When the point defect Mo_V in O8 Sc1 Te2 V1 in P21/c is calculated with r²SCAN+rVV10 with HSE06 band edges, the classical hole capture barrier (q = 0) is 1.21 eV.

When Fe on Ca's site in Ca5Si2N6 in C2/m (site 4i at 0.09 0 0.71) is calculated with r²SCAN with HSE06 band edges, the classical ΔEb for nonradiative electron capture at charge +1 is 0.23 eV.

When the point defect Cl_O in vanadia in C2/m (site 4i at 0.15 0 0.48) is calculated with r²SCAN+rVV10 with HSE06 band edges (remark: further charges may be stable), the classical hole capture barrier (q = 0) is 3.75 eV.

We ran r²SCAN with HSE06 band edges on the point defect Ni_Mg in Hg1 Mg3 O4 in Cmmm (site 2a at 0 0 0) and found that its classical ΔEb for nonradiative electron capture at charge +2 is 0.05 eV.

We ran r²SCAN with HSE06 band edges on the point defect F_O in Bi3 Lu1 O6 in R-3 (site 18f at 0.02 0.17 0.87) and found that its classical hole capture barrier (q = 0) is 0.23 eV and its Eem (radiative h⁺ capture, initial charge 0) is 1.16 eV.

We ran r²SCAN with HSE06 band edges on the point defect W_i in calcium tungsten oxide in I41/a (remark: further charges may be stable) and found that its classical ΔEb for nonradiative electron capture at charge +3 is 1.36 eV.

We ran r²SCAN+rVV10 with HSE06 band edges on the point defect Cu_i in O8 P2 W1 in C2/m (remark: further charges may be stable) and found that its classical ΔEb for nonradiative electron capture at charge +2 is 0.58 eV.

We ran DD-RSH-CAM on Ti on Sr's site in Ruddlesden–Popper Sr3Ti2O7 in I4/mmm (site 4e at 0 0 0.18) (remark: further charges may be stable) and found that its classical hole capture barrier (q = +1) is 0.66 eV and its Eem (radiative h⁺ capture, initial charge +1) is 2.10 eV.

When Ba on Hf's site in Ba2HfO4 in I4/mmm is calculated with r²SCAN with HSE06 band edges (remark: further charges may be stable), the classical ΔEb for nonradiative electron capture at charge -1 is 0.53 eV.

When the point defect Nb_Ti in zirconium titanate in P2/c is calculated with r²SCAN with HSE06 band edges (remark: further charges may be stable), the classical hole capture barrier (q = 0) is 4.67 eV.

We ran r²SCAN with HSE06 band edges on the vanadium self-interstitial in ε-silver vanadium oxide in C2/m (remark: further charges may be stable) and found that its classical hole capture barrier (q = +4) is 0.14 eV and its Eem (radiative h⁺ capture, initial charge +4) is 0.62 eV.

When the point defect Si_i in barium metasilicate in R-3m is calculated with r²SCAN with HSE06 band edges (remark: further charges may be stable), the classical ΔEb for nonradiative electron capture at charge +4 is 0.19 eV.

We ran r²SCAN with HSE06 band edges on a substitutional vanadium impurity at the tin site in cubic stannic oxide in Pa-3 (remark: further charges may be stable) and found that its classical hole capture barrier (q = 0) is 0.58 eV.

When the point defect F_O in Nb2 O15 P4 in P21 (site 2a at 0.16 0.21 0.32) is calculated with r²SCAN with HSE06 band edges (remark: further charges may be stable), the classical hole capture barrier (q = 0) is 2.15 eV.

When K on Ba's site in Ba3(VO)2(PO4)4 in P-1 (site 2i at 0.42 0.79 0.41) is calculated with r²SCAN with HSE06 band edges (remark: further charges may be stable), the classical ΔEb for nonradiative electron capture at charge 0 is 0.16 eV.

When Cl on O's site in GeSi2O6 in C2/c (site 8f at 0.11 0.12 0.55) is calculated with r²SCAN with HSE06 band edges, the classical hole capture barrier (q = 0) is 0.28 eV.

When the point defect N_O in Wadsley–Roth Nb9O21(PO4) in I-4 (site 8g at 0.05 0.12 -0.0) is calculated with r²SCAN with HSE06 band edges (remark: By its imaginary polar vibration the perfect crystal would distort at 0 K, and these numbers are for the undistorted form), the classical ΔEb for nonradiative electron capture at charge 0 is 0.14 eV.

We ran r²SCAN with HSE06 band edges on the point defect Nb_Hf in Hf3 O8 Zr1 in P-1 (site 2i at 0.22 0.21 0.98) (remark: further charges may be stable) and found that its classical hole capture barrier (q = 0) is 2.91 eV.

When F on O's site in smithsonite (ZnCO3) in R-3c is calculated with r²SCAN with HSE06 band edges, the classical hole capture barrier (q = 0) is 0.20 eV.

When the point defect O_i in rh-indium sesquioxide is calculated with r²SCAN with HSE06 band edges, the classical ΔEb for nonradiative electron capture at charge +1 is 0.17 eV.

When the point defect Nb_Th in thorium oxide selenide in P4/nmm is calculated with r²SCAN with HSE06 band edges, the classical ΔEb for nonradiative electron capture at charge +1 is 0.05 eV.

When O vacancy in BaTiO3 in Amm2 (site 4e at 0.5 0.24 0.27) is calculated with DD-RSH-CAM (remark: further charges may be stable; By its imaginary polar vibration the perfect crystal would distort at 0 K, and these numbers are for the undistorted form), the classical hole capture barrier (q = +1) is 1.25 eV and the Eem (radiative h⁺ capture, initial charge +1) is 2.59 eV.

We ran r²SCAN with HSE06 band edges on the point defect Bi_Sc in Bi3 O6 Sc1 in R-3 (site 3a at 0 0 0) (remark: further charges may be stable) and found that its classical ΔEb for nonradiative electron capture at charge +2 is 0.19 eV and its emission peak energy for radiative electron capture in charge state +2 is 0.91 eV.

We ran r²SCAN with HSE06 band edges on Ni on Lu's site in LuBiO3 in Pnma and found that its classical hole capture barrier (q = -3) is 0.29 eV.